Computed values

1. reaction MoO2(acac)2* → MoO2(CH3C(O)CHC(CH2)O)(acac)* + H* on Mo(321) precovered with 5.4 CH3 per nm², 1.67 nm² cell, acac: acetylacetonate: rev-vdW-DF2 (remark: this method missed its lab check on clean surfaces' barriers; a stray imaginary mode, so a lower structure may lie near; the layer rearranges into a higher form than its reference, and a lower one may exist; the search may have missed a lower arrangement of the layer) transition-state energy relative to the gas-phase reactant -4.19 eV
2. reaction Ir(hfac)(CO)$_2$* → Ir(CF$_3$C(O)CC(CF$_3$)O)(CO)$_2$* + H* on Ir(111) precovered with 23.0 B per nm², 1.61 nm² cell, hfac: hexafluoroacetylacetonate: r²SCAN+rVV10//rev-vdW-DF2 (remark: the same calculation in rev-vdW-DF2 missed its lab check on clean surfaces' barriers; the layer has a lower arrangement that the search missed; the surface itself rearranges; the layer rearranges into a higher form than its reference, and a lower one may exist; the search may have missed a lower arrangement of the layer) transition-state energy relative to the gas-phase reactant -2.02 eV, ΔΔE_TS (covered − clean, each vs. gas phase) 0.55 eV
3. the reaction SiCl4* → SiCl3* + Cl* on Si-terminated CoSi2(111) precovered with 6.3 CH2CHCH2 per nm², 1.12 nm² cell: RPBE//rev-vdW-DF2 (remark: the barrier may be too high, as the path starts above the reactants' lowest state; the surface itself rearranges; the layer rearranges into a higher form than its reference, and a lower one may exist; the search may have missed a lower arrangement of the layer; the barrier may be too low, as DFT didn't follow the whole path) transition-state energy relative to the gas-phase reactant 3.41 eV
4. reaction Rh(acac)(cod)* → Rh(cyclo[CH2CH2CHCHCH2CHCHCH])(acac)* + H* on Rh(111) precovered with 4.5 C2H5 per nm², 1.57 nm² cell, acac: acetylacetonate, cod: 1,5-cyclooctadiene: rev-vdW-DF2 (remark: this method missed its lab check on clean surfaces' barriers; any barrier to entering the layer is left out) transition-state energy relative to the gas-phase reactant 0.08 eV
5. reaction SiH$_3$Cl* → SiH$_2$Cl* + H* on Si-terminated IrSi(011) (axes b < a < c) precovered with 19.1 Ir per nm², 1.57 nm² cell: rev-vdW-DF2 (remark: this method missed its lab check on clean surfaces' barriers; the saddle is mainly another motion than the bond's breaking) transition-state energy relative to the gas-phase reactant -0.50 eV
6. CH$_3$CH(CH$_3$)OH* → CH$_3$CH(CH$_3$)O* + H* on Ru(0001) at an hfac precoverage of 1.3 nm⁻², 1.59 nm² cell, hfac: hexafluoroacetylacetonate: RPBE//rev-vdW-DF2 (remark: the barrier may be too high, as the path starts above the reactants' lowest state; any barrier to entering the layer is left out) transition-state energy relative to the gas-phase reactant 0.91 eV
7. surface reaction WCl$_6$_ad → WCl$_5$_ad + Cl_ad on Si-terminated WSi$_2$(112) (tetragonal phase) in the presence of 18.5 coadsorbed W per nm², 1.24 nm² cell: rev-vdW-DF2 (remark: this method missed its lab check on clean surfaces' barriers; the layer is metastable; only an estimate, as no saddle converged) transition-state energy relative to the gas-phase reactant -5.50 eV
8. reaction Cu(hfac)2* → Cu(hfac)* + hfac* on Al-terminated θ-CuAl2(001) precovered with 21.9 Cu per nm², 1.83 nm² cell, hfac: hexafluoroacetylacetonate: RPBE//rev-vdW-DF2 (remark: the surface itself rearranges; counts from the reactant's rearranged layer; the layer is metastable; only an estimate, as no saddle converged) transition-state energy relative to the gas-phase reactant 0.24 eV
9. H loss from adsorbed CoH(PF$_3$)$_4$ to give Co(PF$_3$)$_4$* and H* on the Co/Si termination of CoSi(100) after preadsorption of 3.8 I atoms nm⁻², 1.56 nm² cell: rev-vdW-DF2 (remark: this method missed its lab check on clean surfaces' barriers; the search may have missed a lower arrangement of the layer; any barrier to entering the layer is left out) transition-state energy relative to the gas-phase reactant 0.09 eV
10. H loss from adsorbed SiH$_4$ to give SiH$_3$* and H* on the Ni/Si termination of NiSi(111) after preadsorption of 6.9 Cl atoms nm⁻², 1.16 nm² cell: r²SCAN+rVV10//rev-vdW-DF2 (remark: the same calculation in rev-vdW-DF2 missed its lab check on clean surfaces' barriers; any barrier to entering the layer is left out) transition-state energy relative to the gas-phase reactant 0.02 eV
11. SiH$_3$N(CH$_3$)$_2$* → SiH$_2$N(CH$_3$)$_2$* + H* on I-precovered, Si-terminated Mo$_3$Si(110) (5.9 I/nm²), 1.35 nm² cell: RPBE//rev-vdW-DF2 (remark: the layer rearranges into a higher form than its reference, and a lower one may exist; getting through the layer probably has a higher barrier) transition-state energy relative to the gas-phase reactant 2.37 eV
12. decomposition of adsorbed Al(CH$_3$)$_3$ to adsorbed Al(CH$_3$)$_2$ and CH$_3$ over Al/Rh-terminated RhAl(110) with 15.8 preadsorbed rhodium atoms per square nanometer, 1.01 nm² cell: RPBE//rev-vdW-DF2 (remark: only an estimate, as no saddle converged; further bonds break past the saddle) transition-state energy relative to the gas-phase reactant -1.19 eV
13. reaction Ru(EtCp)2* → Ru(EtCp)* + (EtCp)* on Al-terminated RuAl(100) precovered with 2.5 CH3 per nm², 1.61 nm² cell: RPBE//rev-vdW-DF2 (remark: the saddle has no imaginary mode on a rigid slab; DFT didn't follow the whole path) transition-state energy relative to the gas-phase reactant 2.92 eV
14. the reaction SiHCl3* → SiCl3* + H* on Si-terminated NiSi2(111) precovered with 7.8 CO per nm², 1.15 nm² cell: optB88-vdW//rev-vdW-DF2 (remark: the same calculation in rev-vdW-DF2 missed its lab check on clean surfaces' barriers; the layer has a lower arrangement that the search missed; counts from the reactant's rearranged layer; the top may be too high, as its layer is in a higher form than the reactant's; the layer is metastable; only an estimate, as no saddle converged) transition-state energy relative to the gas-phase reactant 1.59 eV
15. reaction Si2H6* → 2 SiH3* on Si-terminated C54-TiSi2(111) precovered with 15.4 F per nm², 1.36 nm² cell: optB88-vdW//rev-vdW-DF2 (remark: the same calculation in rev-vdW-DF2 missed its lab check on clean surfaces' barriers; the layer has a lower arrangement that the search missed; the surface itself rearranges; counts from the reactant's rearranged layer; the top may be too high, as its layer is in a higher form than the reactant's; may include a further rebuilding of the surface; only an estimate, as no saddle converged) transition-state energy relative to the gas-phase reactant 2.59 eV
16. the reaction Ni(tmeda)Cl2* → Ni(CH3N(CH3)CH2CHN(CH3)CH3)Cl2* + H* on Al/Ni-terminated NiAl(110) precovered with 21.9 Ni per nm², 1.64 nm² cell, tmeda: tetramethylethylenediamine: rev-vdW-DF2 (remark: this method missed its lab check on clean surfaces' barriers; the barrier may be too low, as DFT didn't follow the whole path) transition-state energy relative to the gas-phase reactant -1.33 eV, ΔΔE_TS (covered − clean, each vs. gas phase) -1.88 eV